DFT results

We ran HSE06+D3 on an isolated sheet of ScInS₃ [Cmc2₁] (2L) and found that its computed direct band gap is 3.056 eV.
When ordered Mg₀.₅Zn₀.₅Te [Pmn2₁] is calculated with HSE, the formation energy from the elements is -0.8 eV/atom.
We ran HSE06+D3(BJ) on ordered GaSe₀.₇₅S₀.₂₅ [P6̄m2] and found that its computed max. energy gap near E_F is 1.789 eV and its computed HOMO-LUMO gap is 1.789 eV.
When the Rh₅Al(100) surface [Cmmm] (11.3 Å thick) is calculated with HSE (remark: doubtful: it includes the strain energy of another functional's geometry), the specific surface energy is 2.5 J m-2.
When Al substituting for Sn (site 3 of 8) in Sn8Ge7Si [P1] (1 in 16) is calculated with vdW-DF-cx, the density of states within about 0.4 eV of the Fermi energy is 0.146 states/eV per atom.
We ran r²SCAN on SrCuAs [I4₁md] and found that its unit-cell parameter a is 4.278 Å and its c-axis length is 14.64 Å.
When the Y₄CoAg(001) surface [C2/c] (11.6 Å thick) is calculated with GGA-PBEsol, the ⟨d_NN⟩ is 2.705 Å, the distance between the top and bottom atomic planes of the slab is 10.87 Å and the minimum nearest-neighbour distance is 2.508 Å.
When the (100) surface of Ti2NbAl5 [I4/mmm] (9.8 Å film) is calculated with BEEF-vdW, the work function is 4.4 eV.
We ran r2SCAN+SOC on neutral V_P (next to 4 Ga) in ordered Ga₀.₇₅Al₀.₂₅P₀.₇₅As₀.₂₅ [Pm] (pure-element reservoirs, 32-atom supercell) and found that its formation enthalpy is 3.7 eV.
We ran GGA-PBEsol on Ge substituting for In in L12 Pt3In [Pm-3m] (1 in 8) and found that its ΔE_sub is 0.3 eV.
We ran r2SCAN0 on Ga4AlN3P2 [C2] and found that its computed max. energy gap near E_F is 3.406 eV and its computed HOMO-LUMO gap is 3.406 eV.
We ran r²SCAN on the ZrCd(110) surface [P4/nmm] (8.7 Å thick) and found that its computed VBM–CBM gap is 0.0 eV.
When neutral V_O (site 2 of 6) in ordered Zr₀.₅Ti₀.₅Ge₂O₆ [C2] (pure-element reservoirs, 36-atom supercell) is calculated with HSE, the formation enthalpy is 4.4 eV.
We ran HSE on neutral Inᵢ in Hf₄InC₂As [P6̄m2] (pure-element reservoirs, 32-atom supercell) (remark: doubtful: it includes the strain energy of another functional's geometry) and found that its formation enthalpy is 2.3 eV.
We ran vdW-DF-cx on the (100) surface of LaRuFeSi2 [I-4m2] (8.2 Å film) and found that its net magnetization is 0.2 μB per atom.
We ran v2-sregTM on NaCrF₆ [Fm3̄m] (remark: doubtful: the run may have ended in a false, metastable or unconverged electronic or spin state) and found that its density of states within about 0.4 eV of the Fermi energy is 0.516 states/eV per atom.